Calculated properties

Task: estimate the r²SCAN result for a (110)-oriented surface of ordered Mg0.5Hg0.5S [Pmc21] (slab thickness = 10.6 Å).
Answer: ionization potential (IP) 6.3 eV

Q: What does GGA-PBEsol give for a (11-20)-oriented surface of dilead trioxide [R-3] (slab thickness = 8.6 Å)?
A: The ionization potential (IP) is 6.0 eV.

Task: estimate the rev-vdW-DF2 result for a (100)-oriented surface of ordered AlP0.8Sb0.2 [I-4] (slab thickness = 17.7 Å).
Answer: ionization potential (IP) 5.2 eV

Q: What does HSE12+SOC give for a (010)-oriented surface of laurionite-type HIOSr (slab thickness = 8.4 Å)?
A: The ionization potential (IP) is 5.9 eV.

Task: estimate the r2SCAN+D3(BJ) result for a (001)-oriented surface of AsRhS [P213] (slab thickness = 8.6 Å).
Answer: ionization potential (IP) 5.1 eV

Task: estimate the HSE06+D3 result for a sheet of Sn3GeSSe7 [Cm] (1 layer).
Answer: ionization potential (IP) 6.5 eV

Q: What does BEEF-vdW give for a (010)-oriented surface of As2Ga5PSb2 [Cm] (slab thickness = 8.2 Å)?
A: The ionization potential (IP) is 5.1 eV.

Task: estimate the HSEsol result for a (110)-oriented surface of zircon-type cerium(IV) orthosilicate (slab thickness = 9.9 Å).
Answer: ionization potential (IP) 8.5 eV

Q: What does PBEsol+D3(BJ) give for a (001)-oriented surface of CaMgS2 [Cmcm] (slab thickness = 10.9 Å)?
A: The ionization potential (IP) is 5.2 eV.

Q: What does WC give for a (11-20)-oriented surface of ordered Na0.5Li0.5O [P63/mmc] (slab thickness = 6.6 Å)?
A: The ionization potential (IP) is 3.4 eV.

Q: What does MS1 give for a (110)-oriented surface of chalcopyrite Sb2SiZn (slab thickness = 6.4 Å)?
A: The ionization potential (IP) is 4.9 eV.

Task: estimate the HSE06+D3 result for a two-dimensional crystal of InSbSe [Cm] (number of layers: 2) (remark: doubtful).
Answer: ionization potential (IP) 5.1 eV

Q: What does HSE12 give for a (10-11)-oriented surface of Ag2CaLi2P2 [R-3m] (slab thickness = 3.6 Å) (remark: doubtful: this k-mesh is coarse for a metal)?
A: The ionization potential (IP) is 3.3 eV.

Q: What does r²SCAN give for a (100)-oriented surface of BeCdSe2 [Pna21] (slab thickness = 10.1 Å)?
A: The ionization potential (IP) is 6.1 eV.

Task: estimate the HISS result for a sheet of SbSeCl [C2/m] (1 layer).
Answer: ionization potential (IP) 6.7 eV

Q: What does optB88-vdW give for the (001) surface of K2CdSnS4 [I-42m] (16.8 Å film)?
A: The ionization potential (IP) is 5.9 eV.

Q: What does r²SCAN give for a film, in (001) orientation, of AsCaLi (thickness ≈ 8 Å, Sr substituted for the outermost Ca)?
A: The ionization potential (IP) is 2.1 eV.

Task: estimate the GGA-PBEsol result for a (11-20)-oriented surface of BrCaHS [P63mc] (slab thickness = 4.3 Å).
Answer: ionization potential (IP) 6.9 eV

Task: estimate the HISS result for a (010)-oriented surface of FeSSe [P21/c] (slab thickness = 8.3 Å) (remark: doubtful: the k-points may have missed a band edge, or a crossing of bands).
Answer: ionization potential (IP) 6.0 eV

Task: estimate the HSE result for a (010)-oriented surface of O4VW [Pbcn] (slab thickness = 16.6 Å) (remark: not the ground state; doubtful: the cells may be in different spin or electronic states, so their differences needn't come from the stated change).
Answer: ionization potential (IP) 5.8 eV

Q: What does HSE give for a (010)-oriented surface of Cu2O4SiZn [C2/m] (slab thickness = 5.6 Å)?
A: The ionization potential (IP) is 6.0 eV.

Task: estimate the r²SCAN result for a (110)-oriented surface of Cs2H6NaSc [Fm-3m] (slab thickness = 6.3 Å).
Answer: ionization potential (IP) 4.9 eV

Q: What does HISS+SOC give for a (110)-oriented surface of BaO8TiV2 [C2/m] (slab thickness = 14.1 Å)?
A: The ionization potential (IP) is 6.4 eV.

Task: estimate the rMS-RPBEl result for the (100) surface of KMoPO5Cl [P4/nmm] (12.9 Å film).
Answer: ionization potential (IP) 5.2 eV

Q: What does vdW-DF3-opt1 give for a (11-20)-oriented surface of scandium sesquitelluride [R-3] (slab thickness = 10.6 Å)?
A: The ionization potential (IP) is 5.7 eV.

Task: estimate the HSE result for a (10-10)-oriented surface of 2H delafossite silver aluminium oxide (slab thickness = 10.0 Å).
Answer: ionization potential (IP) 5.9 eV

Task: estimate the GGA-PBEsol result for a (100)-oriented surface of Ca2O4Pt [Pbam] (slab thickness = 14.3 Å).
Answer: ionization potential (IP) 4.2 eV

Task: estimate the HSE result for chlorine substituting for iodine (site 1 of 2) in a sheet of zirconium(II) iodide (1/24 substitution).
Answer: ionization potential (IP) 4.5 eV

Q: What does GGA-PBEsol give for the (100) surface of Ga5P3As2 [Imm2] (7.8 Å film)?
A: The ionization potential (IP) is 5.2 eV.

Q: What does r²SCAN give for a two-dimensional crystal of Hf2S4Se2Zr [C2] (number of layers: 2)?
A: The ionization potential (IP) is 6.4 eV.

Q: What does GGA-PBEsol give for a (110)-oriented surface of ClCsF [I4/mmm] (slab thickness = 12.0 Å)?
A: The ionization potential (IP) is 6.0 eV.

Task: estimate the GGA-PBEsol result for a (11-20)-oriented surface of Cd4SeTe4Zn [R3m] (slab thickness = 8.9 Å).
Answer: ionization potential (IP) 5.3 eV